Calculated properties

Within rev-vdW-DF2, SiH₃Cl* → SiH₃* + Cl*, Ni/Si-terminated NiSi(111), 1.3 iPr-amd nm⁻² precoverage (1.54 nm² cell, iPr-amd: N,N'-diisopropylacetamidinate) (remark: this method missed its lab check on clean surfaces' barriers; only an estimate, as no saddle converged) is found to have an activation energy of the reverse reaction from the separately adsorbed products of 1.30 eV and a saddle-point energy with respect to the gaseous reactant of -0.28 eV.